First-principles data

Ir4CuAl3 (P4/mmm) by HSE06 → N(E) within ~0.2 eV of EF 0.204 states/eV per atom